First-principles data

Crystal; Case; Theory; Remark; NQCC C_Q for ¹⁷O [MHz]
a-In–Ga–Zn–O with cation ratio In:Ga:Zn = 1:2:1; "O atom (bonded to 1 In, 1 Ga and 1 Zn; 3.20 Å from the defect) at an O vacancy holding one H (charge +1; as H on metal; the missing O was bonded to 1 In and 2 Ga; nearest metals Ga at 1.9 Å, In at 2.1 Å, Ga at 2.4 Å, Zn at 2.8 Å and In at 3.6 Å)"; HSE06 on r2SCAN geometries; "such values missed their lab check; a learned potential made the glass"; 6.73